First-principles data

Crystal; Case; Theory; Remark; Shortest Au-Au bond length in the cluster [Å]; Shortest bond length to surface H [Å]; Σq_Bader over the cluster atoms [e]; Hirshfeld net spin population N↑ − N↓ of the cluster [μB]; E_adh (vs. isolated cluster at its as-adsorbed geometry, positive if bound) [eV]
a 2-atom Au cluster on TiN(111), with a full layer of NH in the places of the next N; lowest flat-lying form; r2SCAN+rVV10; an idealized termination; 2.57; 2.26; -0.57; 0.6; 1.38